Computed values

r2SCAN gives an O atom (bonded to 3 In and 1 Zn; 3.35 Å from the defect) at an O vacancy (charge 0; the missing O was bonded to 1 In and 3 Zn; nearest metals In at 1.5 Å, Zn at 1.5 Å, Zn at 2.4 Å, Zn at 2.9 Å and In at 3.5 Å) in amorphous oxide with a metal composition of In:Ga:Zn = 5:1:6 (remark: such values missed their lab check; a learned potential made the glass; it may ionize in a larger cell; the sign means little, as η is near 1) a ¹⁷O quadrupolar coupling constant C_Q of 1.60 MHz and an electric-field-gradient (EFG) asymmetry η of 0.90.
PBEsol gives HfO2, tetragonal, S.G. P42/nmc, cation sites 6.25% Y and 6.25% Ta (no applied stress, one SQS realization with cell contents Hf28Y2Ta2O64) (remark: not checked against measurements; the tetragonal cell is distorted, and is tetragonal only on average) an average ion-clamped dielectric constant ε∞ of 5.18.
optB88-vdW//rev-vdW-DF2 predicts that CH2C adsorbed on Si-terminated Mo3Si(110) (remark: the same calculation in rev-vdW-DF2 missed its lab check) has a formation energy ΔEf with respect to gaseous CH4 and H2 of 2.15 eV.
LAK on r2SCAN geometries gives an O atom (bonded to 3 In and 1 Zn; 3.03 Å from the defect) at an O vacancy holding two H (charge 0; as two H on metals; the missing O was bonded to 1 In and 2 Zn; nearest metals Zn at 2.2 Å, In at 2.2 Å, Zn at 2.4 Å, In at 2.9 Å and Zn at 3.2 Å) in amorphous oxide with a metal composition of In:Ga:Zn = 2:1:3 (remark: such values missed their lab check; a learned potential made the glass) a ¹⁷O quadrupolar coupling constant C_Q of 2.38 MHz.
HSE06 on r2SCAN+rVV10 geometries gives polar orthorhombic (Pca21) HfO2 ((001) film at +1% biaxial strain, lowest unconstrained path found for polarization reversal in 32 formula units) (remark: not checked against measurements) a polarization reversal barrier of 43.4 meV per formula unit.
rev-vdW-DF2 gives CHCHCHCHCHO adsorbed on Co(0001) (remark: this method missed its lab check) a formation energy taking CH4(g), H2O(g) and H2(g) as reference states of 4.81 eV.
r2SCAN on HSE06 geometries predicts that a substitutional germanium impurity at the zirconium site (Ge_Zr) in monoclinic ZrO2 [P2_1/c, #14] (charge +1, spin 1/2, about C1 symmetry, nucleus: Zr with 7 O at 2.03 to 2.22 Å, 2.21 Å from the atom with the most spin) has a ⁹¹Zr quadrupole coupling constant CQ of -36.6 MHz and a Voronoi spin population of the atom of -0.011 electrons.
r2SCAN + SOC predicts that Pd5CdSe [P4/mmm, #123] (cell and coordinates from the r²SCAN meta-GGA) has a ρ₀λ product along a (constant mean free path approximation) of 25.5 ×10⁻¹⁶ Ω m², a c-axis ρ₀λ figure of merit in the constant-mean-free-path approximation of 24.2 ×10⁻¹⁶ Ω m² and a ρ0λ from the directionally averaged conductivity in the constant-mean-free-path approximation of 25.1 ×10⁻¹⁶ Ω m².
ωB97M-V//ωB97X-D3(BJ) gives the gas-phase reaction CBrI⁻ → CI + Br⁻ (remark: not checked against measurements) a dissociation energy at 0 K of 1.51 eV.
PBEsol on HSE06 geometries predicts that the complex formed by a substitutional arsenic impurity at the silicon site and a substitutional fluorine impurity at the oxygen site (As_Si–F_O) in alpha-quartz SiO2 [P3_221, #154] (charge +1, spin 1/2, about C1 symmetry, nucleus: Si with 4 O at 1.59 to 1.67 Å, 3.02 Å from the atom with the most spin) (remark: this charge is never the stable one; the isotropic part lacks core polarization) has a ²⁹Si isotropic hf coupling (Axx + Ayy + Azz)/3 of 4.60 MHz and a b(²⁹Si) (A∥ = a + 2b) of 0.33 MHz.
harmonic transition-state theory on rev-vdW-DF2 predicts that the CH3NH2* → CH2NH2* + H* step on the Si-terminated PtSi(011) slab (axes b < a < c) (remark: this method missed its lab check on barriers; the barrier may be too low, as DFT didn't follow the whole path; a much lower path may exist) has a log10 of the forward rate constant in s⁻¹ at 200 °C of -1.4, a log10 of the forward rate constant in s⁻¹ at 300 °C of 1.2, a log10 of the forward rate constant in s⁻¹ at 400 °C of 3.0, a log10(k_rev/s⁻¹) at 300 °C, per site at unit coverages of 1.2 and a log10 of the reaction probability per gas-surface collision at 300 °C of -3.1.
binary-encounter-Bethe (BEB) theory on Hartree-Fock orbitals with an ωB97M-V threshold predicts that gaseous Rh(hfac)(CO)2 (name: dicarbonyl(hexafluoroacetylacetonato)rhodium) (remark: not checked against measurements; Hartree-Fock's electronic state may differ from DFT's) has a total electron ionization (EI) cross-section maximum of 24.3 Å² and a peak position of the electron-impact ionization cross section of 107 eV.
HSE06 predicts that oxygen interstitial close to the amorphous SiO2/amorphous InGaZnO4 interface (a-InGaZnO4 side, 3.0 Å from interface 2, nearest neighbors 1 In and 1 O (q = +1), 3 In (q = -2)) (remark: one site in one model; includes a wider rearrangement of the stack; this method missed its lab check) has an effective correlation energy U (negative for negative-U behavior), charge state 0 of 1.67 eV.
transition-state theory on r2SCAN+rVV10 gives the reaction Si-H* + Hf(NMe2)4 → Si-Hf(NMe2)3* + HNMe2 (Hf(NMe2)4 = tetrakis(dimethylamido)hafnium) on 4H-SiC(0001), with one H on each top Si atom (0.98 nm² cell, gas at 10 Pa) (remark: this method missed its lab check on sticking probabilities; from a constrained structure, not a true saddle; on the hexagonally stacked one of this polytype's two terraces; with estimated vibrations) a log10 of the net turnover frequency in s⁻¹ at 150 °C, neglecting competing reactions of -10.4, a log10 of the net turnover frequency in s⁻¹ at 250 °C, neglecting competing reactions of -9.5, a log10 of the net turnover frequency in s⁻¹ at 350 °C, neglecting competing reactions of -8.8 and a log10 of the net turnover frequency in s⁻¹ at 450 °C, neglecting competing reactions of -8.3.
r2SCAN+rVV10 predicts that zinc- and zirconium-codoped wurtzite AlN, with 25% and 25% of cation sites occupied, respectively (no applied stress, one SQS realization with cell contents Al24Zn12Zr12N48) (remark: this method missed its lab check) has an electromechanical coupling coefficient k_t² of 18.3 %.
HSE06 gives O on Te's site in free-standing monolayer 2H-WTe2 (remark: not checked against measurements) a neutral defect formation energy referenced to O2 gas and solid Te of -1.67 eV.
r2SCAN+rVV10 gives polar orthorhombic (Pca21) Hf0.5Zr0.5O2 with Co on 6.25% of the cation sites and compensating vacancies on 3.12% of the O sites (stress-free, one quasi-random Hf15Zr15Co2O62 cell) (remark: not checked against measurements) an a lattice parameter of 5.224 Å, a b-axis length of 5.041 Å and a unit-cell parameter c of 5.077 Å.
r2SCAN+rVV10 gives the tetragonal (P42/nmc) phase of HfO2 doped with Ba on 3.12% of cation sites, with 1.56% of the O sites vacant for charge compensation (on a (001) polar-phase template at -1% epitaxial strain, in its own energetically favored orientation, one Hf31BaO63 quasirandom configuration) (remark: the tetragonal cell is distorted, and is tetragonal only on average) a ρ of 10.456 g/cc and an effective infrared-active mode frequency of 239 1/cm.
r2SCAN+rVV10//rev-vdW-DF2 predicts that the elementary step AlHF2* + * → AlF2* + H* on Mo(110) (remark: the same calculation in rev-vdW-DF2 missed its lab check; a bond is so stretched that an adsorbate may be little more than its pieces) has a reaction barrier measured from the adsorbed reactant of 0.03 eV.
scalar-relativistic r2SCAN predicts that an isolated pair of neutral C and Fe atoms (lowest electronic state found, positive if the Fe end is positive) has a dipole at 1.4 Å internuclear separation of 1.78 D.
r2SCAN gives indium substituting for aluminum near the interface of amorphous Al2O3 on amorphous InGaZn4O7 (site in the amorphous Al2O3 film, 5.3 Å off interface 1, CN = 4 (O)) (remark: one site in one model; shallow levels aren't counted) a q for E_VBM ≤ EF ≤ E_CBM in a-InGaZn4O7 of 0.00 e.
PBE0-D3(BJ)/SMD//B3LYP-D4 gives the rupture of the Si–N linkage upon OH⁻ attack on Si(OH)3–N(SiH3)2 (a molecular model of silicon nitride) in aqueous media (3 extra explicit H2O, [etchant] = 1 M, associative alternative to the lowest pathway found) (remark: this method missed its lab check; ωB97M-V's Si-N barriers are far below those from measured etch rates) a Δ‡G at 25 °C (greatest increase from the reactants or any preceding local minimum) of 91.6 kJ/mol.
r2SCAN+rVV10 predicts that a substitutional carbon impurity at the selenium site (C_Se) in wurtzite CdSe (remark: the spin is unsure) has a number of unpaired electrons in the +3 charge state of 1, a number of unpaired electrons in the 0 charge state of 2, a number of unpaired electrons in the -1 charge state of 1, a number of unpaired electrons in the -2 charge state of 0.0, a local magnetic moment on the C atom in charge state +3, within its PAW sphere of 0.22 μB and a local magnetic moment on the C atom in charge state 0, within its PAW sphere of 0.65 μB.
vdW-DF2 gives EtCOOH adsorbed on Ir(111), with a quarter layer of O in fcc hollows (2×2) (undissociated, 0.98 molecules/nm²) (remark: not checked against measurements; at best metastable, as a reacted form is lower in r2SCAN+rVV10) an adsorbate binding energy Eb (more negative = stronger binding) of -0.82 eV.
PBE0-D3(BJ) predicts that the gas-phase reaction Ti(OEt)4 → TiH(OEt)3 + MeCHO has a modulus of the imaginary harmonic frequency of the transition structure of 117 1/cm, an interatomic distance between carbon and hydrogen in the transition state, for the bond that breaks of 2.121 Å, an interatomic distance between titanium and oxygen in the transition state, for the bond that breaks of 2.519 Å and a d(Ti-H) of the forming bond in the transition state of 1.743 Å.
LDA predicts that the wurtzite polymorph of GaN ((0001) film, εxx = εyy = +2%) (remark: not checked against measurements) has an electromechanical coupling coefficient k_t² of 2.9 %.
HSE06-D3(BJ)//r2SCAN+rVV10 predicts that the etch step (*Si)GeH(OH)2 + HCl(g) → *SiH + GeHCl(OH)2(g) (HCl breaking the last Ge-Si back bond) on Si(111):H (1 H per top Si) (1.15 nm² surface cell) (remark: its k-points omit Γ, so the gap may be too wide) has a computed electronic gap of the starting thin slab model, counting surface states of 1.85 eV, an E_HOMO − E_vac of the slab before reaction of -5.38 eV, an E_LUMO (slab, before reaction, vs. vacuum) of -3.52 eV, a computed E_gap (thin slab, incl. surface states, TS) of 1.86 eV, a computed Eg (thin slab with surface states, after the step, any gaseous product desorbed) of 1.85 eV and a vacuum-referenced energy of the slab's highest occupied state after reaction and desorption of any volatile product of -5.27 eV.
HISS gives nitrogen substituting for oxygen in amorphous indium gallium zinc oxide (In:Ga:Zn = 1:4:1) (at the oxygen position bound to gallium at 1.82, 2.03 and 2.18 Å and to indium at 2.34 Å before defect formation) (remark: a learned potential made the glass; not checked against measurements, and a related check on crystals missed; one site in one model) a ΔE_rxn of O vacancy filling (½N2 reference, charge 0 → -1, EF = EC, negative when favored) of -1.25 eV and a ΔE_rxn of O vacancy filling (½N2 reference, charge +2 → -1, EF = EC, negative when favored) of -2.57 eV.
ωB97M-V//r2SCAN+rVV10 gives the reaction O-GaMe2* + H2O → O-GaMe(OH)* + CH4 (co-reactant's ligand exchange; following O-H* + GaMe3 → O-GaMe2* + CH4; the grafted Ga is bonded to one O and one OH of the surface) on hydroxylated rutile SnO2(110) with 4.7 terminal OH and 4.7 bridging OH per nm² (1.29 nm² surface cell) (remark: r2SCAN+rVV10 missed its lab check on barriers; sensitive to the slab's thickness) an activation barrier from the adsorbed state of 1.44 eV, an apparent barrier referenced to separated reactants of 0.72 eV and a reverse barrier height with respect to an intermediate of 2.17 eV.
B2GP-PLYP-D3(BJ)//ωB97X-D3(BJ) predicts that the gas-phase dissociative ionization e⁻ + SeMe → Se⁺ + CH3 + 2 e⁻ (remark: not checked against measurements) has a thermochemical reaction threshold ΔE(0 K) of 12.23 eV.
r2SCAN+rVV10 predicts that HfO2, tetragonal, S.G. P42/nmc, cation sites 3.12% Si and 3.12% Ti (no applied stress, one SQS realization with cell contents Hf30SiTiO64) (remark: this method missed its lab check; the tetragonal cell is distorted, and is tetragonal only on average) has a tr(ε^S)/3 (static, relative) of 35.5, a minimum principal static dielectric constant (clamped, constant strain) of 19.3, an intermediate principal static dielectric constant at constant strain of 40.6 and a greatest principal value of the static relative permittivity tensor at zero strain change of 46.7.
r2SCAN+rVV10 gives TiCl4 adsorbate on a bare diamond(100) slab, symmetric (2×1) dimer reconstruction (undissociated, 0.99 molecules/nm²) (remark: partly dissociated, with a bond stretched by over 18%) a slab deformation energy of 1.72 eV, an adsorbate contribution to the deformation energy of 4.13 eV, an interaction energy (E_int) of the distorted fragments, adsorbate and surface of -7.66 eV, an E_ads,nl (nonlocal dispersion part of the adsorption energy) of -0.67 eV, a ΔZPE of adsorption of 0.04 eV and a highest harmonic ν̃ of the adsorbate of 421 1/cm.